{"formula": "BaCuInF7", "sg": "C2/c, monoclinic", "xc": "r²SCAN", "rms displacement of In along the a axis at 298 K [angstrom]": 0.081, "b-axis RMS displacement of In at 298 K [angstrom]": 0.084, "rms displacement of In along c at 298 K [angstrom]": 0.094, "rms displacement of F along the a axis at 298 K [angstrom]": 0.126, "b-axis RMS displacement of F at 298 K [angstrom]": 0.126, "rms displacement of F along c at 298 K [angstrom]": 0.127}
{"formula": "CaBe2P2", "sg": "P-3m1", "xc": "HSE06", "clamped-ion dielectric permittivity ε(∞)": 8.21, "refractive index (RI)": 2.87, "Δn": 0.079, "sub-gap reflectivity R": 0.233, "optical polarizability [Å³ per formula unit]": 13.5}
{"formula": "Mg3Sn(CO3)4", "sg": "R32, rhombohedral", "case": "p-type conduction", "xc": "HSE06 with spin–orbit coupling", "remark": "The holes are so heavy that they may hop rather than move in bands, which the calculation assumes", "S (900 K, doping 1e+18 cm⁻³) [μV/K]": 812, "S (900 K, doping 1e+19 cm⁻³) [μV/K]": 614, "S (900 K, doping 1e+20 cm⁻³) [μV/K]": 415, "S (900 K, doping 1e+21 cm⁻³) [μV/K]": 212}
{"formula": "ordered GeTe0.5Se0.5", "sg": "Pmc21, orthorhombic", "xc": "r2SCAN+rVV10", "average volume per atom [Å3/atom]": 25.4}